DFT results

- zinc-blende SiGe [F-43m], Pd on Si's site, an ordered alloy, charge +1, spin 1/2, about C3v symmetry, nucleus: Ge with 3 Si at 2.39 Å and 1 Pd at 2.43 Å, with the most spin: PBEsol on HSE06 geometries (remark: sensitive to the k-mesh; the isotropic part lacks core polarization) a_iso(⁷³Ge) -31.8 MHz, anisotropic ⁷³Ge hyperfine coupling constant b (A∥ = a + 2b) -10.6 MHz
- diamond-cubic germanium, Bi_Ge-V_Ge pair, at the measured lattice, charge 0, spin 1/2, about Cs symmetry, nucleus: Ge with 3 Ge at 2.44 to 2.45 Å and 1 Bi at 2.76 Å, 4.58 Å from the atom with the most spin, mean of 2 alike: DD-PBE0 on HSE06 geometries (remark: probably depends on the cell's size; sensitive to the k-mesh; the isotropic part lacks core polarization) a_iso(⁷³Ge) -4.92 MHz, anisotropic ⁷³Ge hyperfine coupling constant b (A∥ = a + 2b) -1.69 MHz
- rutile germanium oxide [P42/mnm], Os_Ge, charge +1, spin 3/2, about D2h symmetry, nucleus: Ge with 6 O at 1.85 to 1.90 Å, 3.47 Å from the atom with the most spin, mean of 4 alike: r2SCAN on HSE06 geometries (remark: the ground state is unsure; the isotropic part lacks core polarization) a_iso(⁷³Ge) -1.06 MHz, anisotropic ⁷³Ge hyperfine coupling constant b (A∥ = a + 2b) -0.13 MHz
- zinc-blende gallium(III) phosphide [F-43m], Ge_P, charge 0, spin 1/2, about C1 symmetry, nucleus: Ge with 4 Ga at 2.38 to 2.52 Å, part of the defect and with the most spin: PBEsol on HSE06 geometries (remark: sensitive to the k-mesh; the isotropic part lacks core polarization) a_iso(⁷³Ge) 0.47 MHz, anisotropic ⁷³Ge hyperfine coupling constant b (A∥ = a + 2b) -9.72 MHz
- monoclinic zirconium oxide [P21/c], Ge_Zr-Ti_Zr pair, charge +1, spin 1/2, about C1 symmetry, nucleus: Ge with 5 O at 1.86 to 1.97 Å, part of the defect, 2.82 Å from the atom with the most spin: HSE06 (remark: a lower, rearranged state exists; the isotropic part lacks core polarization) a_iso(⁷³Ge) 4.34 MHz, anisotropic ⁷³Ge hyperfine coupling constant b (A∥ = a + 2b) 0.15 MHz
- cubic yttrium(III) oxide, Ge_Y-Ge_Y pair, charge +1, spin 1/2, on the Y site with 6 O at a mean 2.28 Å and the Y site with 6 O at a mean 2.28 Å, about C1 symmetry, nucleus: Ge with 4 O at 1.77 to 1.81 Å, part of the defect, 3.89 Å from the atom with the most spin: DD-PBE0 on HSE06 geometries (remark: this charge is never the stable one; the isotropic part lacks core polarization) a_iso(⁷³Ge) -0.85 MHz, anisotropic ⁷³Ge hyperfine coupling constant b (A∥ = a + 2b) -0.07 MHz
- wurtzite gallium(III) nitride, Fe_Ga-Ge_Ga pair, charge 0, spin 2, about C1 symmetry, nucleus: Ge with 4 N at 1.83 to 1.89 Å, part of the defect, 3.22 Å from the atom with the most spin: r2SCAN on HSE06 geometries (remark: the isotropic part lacks core polarization) a_iso(⁷³Ge) 1.25 MHz, anisotropic ⁷³Ge hyperfine coupling constant b (A∥ = a + 2b) -0.07 MHz
- hexagonal lanthanum(III) oxide, Al_La-Ge_La pair, charge 0, spin 1/2, about C1 symmetry, nucleus: Ge with 3 O at 1.80 to 1.83 Å, part of the defect and with the most spin: r2SCAN on HSE06 geometries (remark: this charge is never the stable one; the isotropic part lacks core polarization) a_iso(⁷³Ge) -547 MHz, anisotropic ⁷³Ge hyperfine coupling constant b (A∥ = a + 2b) -18.8 MHz
- wurtzite aluminium nitride [P63mc], Be_Al-Ge_Al pair, charge -1, spin 1/2, about Cs symmetry, nucleus: Ge with 4 N at 1.95 to 2.00 Å, part of the defect and with the most spin: DD-PBE0 on HSE06 geometries (remark: this charge is never the stable one; the isotropic part lacks core polarization) a_iso(⁷³Ge) -496 MHz, anisotropic ⁷³Ge hyperfine coupling constant b (A∥ = a + 2b) -8.66 MHz
- β-gallia, Ge_Ga-N_O pair, charge +1, spin 1/2, on the Ga site with 4 O at a mean 1.84 Å and the O site with 3 Ga at a mean 1.87 Å, about C1 symmetry, nucleus: Ge with 3 O at 1.76 to 1.77 Å and 1 N at 1.83 Å, part of the defect, 1.83 Å from the atom with the most spin: r2SCAN on HSE06 geometries (remark: the isotropic part lacks core polarization) a_iso(⁷³Ge) 19.5 MHz, anisotropic ⁷³Ge hyperfine coupling constant b (A∥ = a + 2b) 0.59 MHz